compound	space group	theory	result
Pu$_2$I$_5$	C2/c, monoclinic	r2SCAN+U	magnetic moment on the plutonium atom 5.33 Bohr magnetons
K$_2$ZrWN$_4$	I$\bar{4}$, tetragonal	r2SCAN	conduction-band effective mass 0.96 m_0